Calculated properties

Within DFT-r2SCAN, P segregated at the Σ7 (21-30)[0001] symmetric tilt grain boundary in hcp Ru (segregation site: most open Ru, boundary area per solute atom = 0.61 nm²) (remark: this method missed its lab check) is found to have a segregation energy relative to a substitutional site in bulk Ru (negative = favorable segregation) of -0.76 eV.
An O atom (bonded to 1 In, 1 Ga and 2 Zn; to 1 Ga and 2 Zn without the defect; 2.64 Å from the defect) at an O vacancy holding two H (charge 0; as two H on metals; the missing O was bonded to 3 In and 1 Zn; nearest metals Zn at 1.9 Å, In at 2.2 Å, In at 2.2 Å, In at 2.3 Å and Zn at 3.0 Å) in InGaZnO4 in the amorphous state was studied in HSE06 on r2SCAN geometries (remark: such values missed their lab check; a learned potential made the glass), where its nuclear quadrupole coupling constant C_Q of ¹⁷O equals -1.59 MHz.
Within ωB97M-V/SMD//B3LYP-D4, the intermediate in the aqueous cleavage of the Al-O bond of Al(OH)2(H2O)-OSi(OH)3 (a cluster model of a silicate of Al) by Cl⁻ (3 further explicit waters, etchant at 1 mol/L, a path on which the metal first binds the new group; at this point: with the bond whole and a new group other than water on the metal) is found to have a Wiberg bond index (WBI) for the Al-O bond to the departing group of 0.30, an IAO charge on the central Al atom of 1.35 e, an intrinsic atomic orbital (IAO) charge of the departing oxygen of -0.87 e and an Al-Cl Wiberg bond order (new bond) of 0.55.
a single Mg dopant replacing a host atom 3.7 Å under the Rh(100) surface was studied in rev-vdW-DF2 (remark: this method missed its lab check on pure metals), where its E_sub (Mg replacing Rh, solid Mg and Rh as references) equals -0.63 eV.
the decomposition of the MoCl adsorbate to Mo and Cl adatoms on silicon-terminated tetragonal MoSi2(112) was studied in harmonic transition-state theory on r2SCAN+rVV10//rev-vdW-DF2 (remark: the same calculation in rev-vdW-DF2 missed its lab check on barriers), where its log10 of the forward rate coefficient in s⁻¹ at 200 °C equals -0.2, its log10 of the forward rate coefficient in s⁻¹ at 300 °C equals 2.0, its log10 of the forward rate coefficient in s⁻¹ at 400 °C equals 3.5 and its 300 °C reverse rate constant per site at unit coverages, log10(k/s⁻¹) equals 7.8.
Within DFT-r2SCAN, N on O's site in a stack of monoclinic HfO2(010) between Pt(111) electrodes (9.7 Å from the electrode's outer plane at interface 1, in the monoclinic HfO2, at a site bonded to 3 Hf, 9.4×10¹³ per cm²) (remark: one site in one model) is found to have a q at EF of the electrode of -1 e, a Bader electrons gained by the electrode from the defect of -0.38, a qB(N), the net Bader charge of -1.67 e and a d_min of the N atom (bond to Hf) of 1.99 angstrom.
H interstitial in an amorphous In-Ga mixed oxide (In:Ga = 1:1 by moles of metal) was studied in HSE06 (relaxed in HSE06) (remark: a learned potential made the glass; the activation energy is too high, to judge by measurements), where its standard deviation over samples of the barrier to long-range migration out of the deepest site, charge state +1 equals 0.11 eV.
Within DFT-PBEsol, Ga-doped m-HfO2 (P21/c), 18.8 cat% Ga, with 4.69% compensating O vacancies (fully relaxed, single Hf26Ga6O61 SQS) (remark: not checked against measurements) is found to have a pseudocubic short-axis length of 5.090 angstrom, a second-longest pseudocubic lattice parameter of 5.105 angstrom and a pseudocubic long-axis length of 5.268 angstrom.